Calculated properties

reaction [Ag(C₅H₇O₂)(H₂O)](aq) ⇌ [Ag(C₅H₇O₂)(OH)]⁻(aq) + H⁺(aq), ligand, in any protonation state: acetylacetonate / r2SCAN-D4/SMD//B3LYP-D4 with no outer waters and a literature proton hydration energy (remark: the same calculation in ωB97M-V/SMD missed its lab check; the method's mean absolute error on like measurements is 4.0 log units) / pKa at 25 °C: 10.8
amorphous In-Ga oxide (In:Ga = 1:5), O atom (bonded to 2 In and 1 Ga; 3.23 Å from the defect) at interstitial H (charge +1; as a hydroxyl; nearest metals Ga at 2.3 Å, Ga at 2.6 Å, Ga at 2.8 Å, Ga at 2.8 Å and Ga at 2.8 Å) / HSE06 on r2SCAN geometries (remark: such values missed their lab check; a learned potential made the glass; the sign means little, as η is near 1) / quadrupole coupling C_Q of ¹⁷O: 4.72 MHz
silicon nitride (space group P6₃/m, #176), cleavage through a sheet of interstitial H in the (10-10) plane, β-Si3N4-type structure, 4.53 H per nm² or 1 per primitive cell of the plane, neutral cell, cut between atomic planes 1.24 Å apart, with Si outermost on both sides / r2SCAN (remark: the guest affects this cut only indirectly; on a k-mesh that may miss the band edges) / theoretical band gap (at a rigid opening of 0.25 Å): 2.22 eV / theoretical band gap (at a rigid opening of 0.45 Å): 1.76 eV / theoretical band gap (at a rigid opening of 0.65 Å): 1.37 eV / theoretical band gap (at a rigid opening of 0.9 Å): 0.85 eV
HfO₂ (orthorhombic, Pca21, polar) with 6.25% of the anions replaced by S, stress-free, Hf32O60S4 cell, single domain, axis 1 the long one and 3 along the polarization as counted from fluorite / LDA (remark: not checked against measurements) / piezoelectric constant d33: -5.1 pm/V / piezoelectric constant d31: 1.9 pm/V / piezoelectric constant d32: -4.4 pm/V / piezoelectric constant d15: -2.3 pm/V / piezoelectric constant d24: 10.3 pm/V / piezoelectric constant d33,f of a clamped film (along c): -6.15 pm/V
aluminum and molybdenum co-doped HfO₂, monoclinic P21/c polymorph, 6.25% and 3.12% of cation sites respectively, stress-free, one quasi-random Hf29Al2MoO64 cell / r2SCAN+rVV10 (remark: not checked against measurements) / Hill bulk modulus: 198 GPa / Hill shear modulus: 95 GPa
zircon-type hafnium silicate, Br interstitial migration, path: the lowest for long-range travel along one line, charge +1 / PBEsol (remark: a rival form or path lies close; not checked against measurements) / migration volume (positive if pressure raises the barrier): 3.2 Å³ / slope of the migration barrier with tensile biaxial strain in the (001) plane: -119 meV/% / slope of the migration barrier with tensile strain under uniaxial stress along [100] (minimum over orientations): -179 meV/% / slope of the migration barrier with tensile strain under uniaxial stress along [100] (maximum over orientations): 67 meV/%
zinc blende silicon carbide, Co_Si defect, 3C polytype, charge -1, spin 2, about D2d symmetry, nucleus: Si with 4 C at 1.85 to 1.90 Å, 3.07 Å from the atom with the most spin, mean of 4 alike / r2SCAN on HSE06 geometries / net spin on the atom (in its Voronoi cell): 0.024 electrons
gaseous TeO2(OH), name: hydroxodioxotellurium / G0W0@ωB97X-D3(BJ)//ωB97X-D3(BJ) (remark: not checked against measurements) / binding energy of occupied level 13 (counted from the highest, with levels of like energy grouped): 20.6 eV / binding energy of occupied level 14 (counted from the highest, with levels of like energy grouped): 28.5 eV / binding energy of occupied level 15 (counted from the highest, with levels of like energy grouped): 29.1 eV / binding energy of occupied level 16 (counted from the highest, with levels of like energy grouped): 29.8 eV / binding energy of occupied level 17 (counted from the highest, with levels of like energy grouped): 31.3 eV / binding energy of occupied level 18 (counted from the highest, with levels of like energy grouped): 32.3 eV
OH-terminated α-cristobalite SiO₂(101) with 4.9 OH nm⁻² as single silanols, reaction O-InMe2* + tBuOH → O-InMe(OtBu)* + CH4 (co-reactant's ligand exchange; following O-H* + InMe3 → O-InMe2* + CH4; the grafted In is bonded to one O and one OH of the surface), 1.63 nm² cell / r2SCAN+rVV10 / zero-point correction to the activation barrier (from the adsorbed state): -0.13 eV / zero-point correction to the transition-state energy (relative to the separated reactants): -0.12 eV / zero-point correction to the adsorption energy before reaction: 0.01 eV / zero-point correction to the reaction energy (from the separated reactants to the separated products): -0.07 eV
aqueous reaction SiF₃-NHSiH₃ + HF₂⁻ (Si–N scission, SiN_x cluster model), 6 further explicit waters, etchant at 1 mol/L, associative path / ωB97M-V/SMD//B3LYP-D4 (remark: this method missed its lab check; the vibrations don't confirm a saddle) / electronic energy of the first transition state relative to the separated reactants (Si-O forms): -7.7 kJ/mol
tantalum adatom on magnesium (0001) / PBEsol (remark: the same calculation in r2SCAN+rVV10 missed its lab check on metal adatoms) / adsorption energy from the free atom (negative if bound): -3.308 eV
surface obtained by adding 8.9 Cl atoms per nm² to bare Al(110), recoil ejection of AlCl2 from the surface, kick along the outward normal to the group AlCl2 as a whole, which has 2 Al-Cl bonds to the surface and whose Al lies 1.66 Å below the highest atom, 0.90 nm² cell at 0 K / r2SCAN / mean length of its Al-Cl bonds to the surface (before the kick): 2.22 Å / mean Al-Cl bond length within the group (before the kick): 2.10 Å / total Bader charge of the group (before the kick): 0.78 e / Bader charge of the kicked Al (before the kick): 2.38 e / mean Bader charge of the Cl bonded to it (before the kick): -0.84 e
InGaZnO₄ (amorphous, 6.9 surface OH per nm²), surface Zn atom (bonded to 3 O, and to C of the adsorbate; 0.7 Å below the adsorbate-free surface's top heavy atom) beside intact adsorbed Pt(MeCp)Me3, coverage 0.86 per nm² / r2SCAN ΔSCF on r2SCAN+rVV10 geometries (remark: its lab check passed, but had no case like this; one small patch, and a learned potential made the glass; the surface is metastable, as it has a lower form; partly dissociated, with a bond stretched by over 18%; a bond of the surface opens) / core-level Zn 2p3/2 binding-energy shift (relative to the substrate's own line): 0.54 eV / initial-state part of the Zn 2p3/2 shift (relative to the substrate's own line): 0.62 eV / final-state (screening) part of the Zn 2p3/2 shift (relative to the substrate's own line): -0.08 eV
gold (space group Fm3̄m, #225), interstitial B at the 1/2⟨110⟩ 60° dislocation, Burgers vector 1/2⟨110⟩, line along ⟨110⟩, glide plane (111), one defect per 8.7 Å of line / RPBE on PBEsol geometries (remark: the same calculation in r2SCAN missed its lab check in other metals) / binding energy to the dislocation (positive if they attract): 0.31 eV
Ag at the Σ5 (310)[001] symmetric tilt grain boundary in bcc W, substituting for W, 6.3 solute atoms per nm² / PBEsol+SOC + Landauer transport (remark: the same calculation in r2SCAN missed its lab check on pure metals' clean boundaries; the solute changed the boundary's structure; may not be converged) / specific resistance added to the clean boundary's: 0.93 fΩ m² / specific resistance: 2.17 fΩ m² / mean electron reflection probability: 63.7 % / Landauer conductance per area: 0.2932 ×10¹⁵ S/m²
amorphous indium gallium zinc oxide with an atomic ratio of In:Ga:Zn = 3:1:2, O atom (bonded to 2 In and 2 Zn; 3.64 Å from the defect) at an O vacancy with one H 2.8 Å away (charge -1; as H on metal; the missing O was bonded to 1 In, 1 Ga and 2 Zn; the metals nearest to the vacant site are Ga at 1.5 Å, In at 1.8 Å, Zn at 2.7 Å, Zn at 2.9 Å and Zn at 3.0 Å) / r2SCAN (remark: such values missed their lab check; a learned potential made the glass; it may ionize in a larger cell; metals trap two of the electrons, and in HSE06 such forms are almost never as stable as charge +1; the sign means little, as η is near 1) / quadrupole coupling C_Q of ¹⁷O: 2.24 MHz / field-gradient asymmetry η: 0.94